hexagonal yttrium disilicide, shear strain of +1.12% between the [1-100] and [11-20] directions; r2SCAN meta-GGA; calculated electronic band gap: 0.0 eV; vs experimental value: unstrained YSi2 (phase not stated): band gap = 0 eV (metallic, no gap)
Ba2YAgO4 (space group No. 123), at a pressure of 10 GPa; HSE06 hybrid DFT; calculated electronic band gap: 2.9 eV
C9Fe3O9Te2 (space group No. 2), at a pressure of 0.5 GPa; DFT-LDA; calculated electronic band gap: 1.7 eV
LaOH (space group No. 166); HSE06 hybrid DFT; calculated electronic band gap: 4.2 eV
Y2Mn3NiSi4 (space group P-4m2); HISS; calculated electronic band gap: 0.0 eV
tetragonal palladium sulfide, uniaxial ε_[100] = +2.4%, ε_⊥ = 0; r²SCAN0; calculated electronic band gap: 1.6 eV; vs experimental value: unstrained PdS (P42/m): band gap = 1.6 eV
LuCoGaO4 (space group No. 8), at a pressure of 12 GPa; DFT (PBEsol); calculated electronic band gap: 0.4 eV
Cu2CdGeSe2Te2 (space group No. 1); r²SCANh; calculated electronic band gap: 0.7 eV
Sc2OS2 (space group No. 129); HSEsol; calculated electronic band gap: 0.4 eV
Cd4SnTe5 (space group R-3m); DFT (PBEsol); calculated electronic band gap: 0.0 eV
La2Zr2Se7 (space group No. 227); HSE06 hybrid DFT; calculated electronic band gap: 1.7 eV
Ti2Sn2S5Se3 (space group No. 156), same cell size and shape as Hf2Sn2S5Se3; TM; calculated electronic band gap: 0.4 eV